Calculated properties

HSE06 with spin–orbit coupling run on orthorhombic zinc selenite (ZnSeO3) [Pnma, no. 62], mobile holes (h⁺) finished: absolute Seebeck coefficient S(T = 900 K) at doping level N = 1e+18 cm⁻³ = 803 uV/K, absolute Seebeck coefficient S(T = 900 K) at doping level N = 1e+19 cm⁻³ = 604 uV/K, absolute Seebeck coefficient S(T = 900 K) at doping level N = 1e+20 cm⁻³ = 407 uV/K, absolute Seebeck coefficient S(T = 900 K) at doping level N = 1e+21 cm⁻³ = 216 uV/K